{"formula": "bare Si0.5Ge0.5(100) with buckled dimers (p(2×2))", "case": "etch step (*Ge)2(*SiCl)GeCl → the surface without it + GeCl2(g) (GeCl2 leaving, with its neighbour's Cl; once the site has reacted with 1 Cl2), simulation box with 1.22 nm² in-plane area", "xc": "HSE06-D3(BJ)//r2SCAN+rVV10", "remark": "not checked against measurements; one random arrangement of the alloy; other bonds change too", "reaction energy (to the separated products, at the best site found) [eV]": 4.97}
{"formula": "RhO(cod)* to Rh(cod)* + O* conversion on the (100) surface of rhodium", "case": "cod: 1,5-cyclooctadiene", "xc": "optB88-vdW//rev-vdW-DF2", "remark": "this method puts whole depositions too far uphill", "ΔE_rxn (species adsorbed separately) [eV]": -0.09}
{"formula": "the reaction CH2CH2C(O)CHCCCH* → CH2CH2CO* + CHCCCH* on Ir(100)", "xc": "optB88-vdW//rev-vdW-DF2", "remark": "not checked against measurements", "ΔE_rxn (species adsorbed separately) [eV]": -0.46}
{"formula": "reaction Ni(tmeda)(C2H4)Cl* → Ni(tmeda)Cl* + C2H4* on Ni(111)", "case": "tmeda: tetramethylethylenediamine", "xc": "rev-vdW-DF2", "remark": "this method puts whole depositions too far uphill", "ΔE_rxn (species adsorbed separately) [eV]": -0.67}
{"formula": "the reaction C2H4* → CH2CH* + H* on Si/Ti-terminated Ti5Si3(0001)", "xc": "rev-vdW-DF2", "remark": "not checked against measurements; the program warned about an electronic state", "ΔE_rxn (species adsorbed separately) [eV]": -1.08}
{"formula": "(Cp)* → CHCHCHCHCH* step on the Pt(111) surface", "xc": "RPBE//rev-vdW-DF2", "remark": "not checked against measurements", "ΔE_rxn (species adsorbed separately) [eV]": 0.45}
{"formula": "adsorbed CF2CCHC(CF2)OH → adsorbed CF2CCHC(CF2)O + adsorbed H on θ-CuAl2(101) with Al/Cu termination", "xc": "RPBE//rev-vdW-DF2", "remark": "not checked against measurements", "ΔE_rxn (species adsorbed separately) [eV]": -0.77}
{"formula": "SnO2 in non-crystalline form", "case": "reaction Sn-O + NH3 → Sn-NH2 + H-O of one molecule with one Sn-O bond, for one 2.12 Å Sn–O linkage taken as typical, its attacked Sn having 6 bonds to O and its outgoing O bridging 4 Sn at 95°, 100° and 117° to the linkage", "xc": "rev-vdW-DF2 on r2SCAN+rVV10 geometries", "remark": "the same calculation in r2SCAN+rVV10 missed its lab check on reaction energies; a learned potential made the glass; other bonds change too; the search is unsure in glasses with a metal", "reaction energy relative to the gas-phase molecule and the pristine glass (negative = exothermic) [eV]": 2.45}
{"formula": "Hf2Si2O5N2 in non-crystalline form", "case": "reaction Hf-O + NH3 → Hf-NH2 + H-O of one molecule with one Hf-O bond, at one 1.89 Å bond picked as typical, with the attacked Hf bonded to 3 O and 2 N, and the leaving O to 1 Si and 1 Hf at an angle of 157° to the bond", "xc": "rev-vdW-DF2 on r2SCAN+rVV10 geometries", "remark": "the same calculation in r2SCAN+rVV10 missed its lab check on reaction energies; a learned potential made the glass; the search is unsure in glasses with a metal; the attacked bond doesn't fully break", "reaction energy relative to the gas-phase molecule and the pristine glass (negative = exothermic) [eV]": 1.22}
{"formula": "the reaction MoBr4* + Si* → MoBr3* + SiBr* on Si-terminated hexagonal MoSi2(10-11)", "xc": "optB88-vdW//rev-vdW-DF2", "remark": "this method puts whole depositions too far uphill; the surface itself rearranges", "ΔE_rxn (species adsorbed separately) [eV]": -0.36}
{"formula": "OSG (SiCOH) with one methyl group per Si atom (modeled as Si22C22O33H66)", "case": "reaction Si-O + CH3OH → Si-OCH3 + H-O of one molecule with one Si-O bond, minimum over the sampled bonds of this type", "xc": "r2SCAN on r2SCAN+rVV10 geometries", "remark": "the same calculation in r2SCAN+rVV10 missed its lab check on reaction energies; the glass is a bond-switching model", "reaction energy relative to the gas-phase molecule and the pristine glass (negative = exothermic) [eV]": -0.15}
{"formula": "Al(CH3)Cl* → Al(CH3)* + Cl* on the Al-terminated D0₂₃ ZrAl3(110) surface", "xc": "rev-vdW-DF2", "remark": "this method puts whole depositions too far uphill", "ΔE_rxn (species adsorbed separately) [eV]": -0.05}